compound	case	functional	remark	H/D diffusivity ratio, D_H/D_D, at 100 °C	H/D diffusivity ratio, D_H/D_D, at 200 °C	H/D diffusivity ratio, D_H/D_D, at 300 °C	H/D diffusivity ratio, D_H/D_D, at 400 °C
H interstitial in amorphous In-Ga-Mg-O (In:Ga:Mg = 1:1:1)	realization no. 4 of the 154-atom cell	r²SCAN + transition-state theory	a learned potential made the glass; not checked against measurements	1.4	1.4	1.4	1.4